DFT results

The (110) surface of Tl3TaSe4 (space group I-43m) was studied in r2SCAN+rVV10, where its adsorption energy (E_ad) of an intact H₂ molecule with the exchange-correlation functional employed equals -0.09 eV.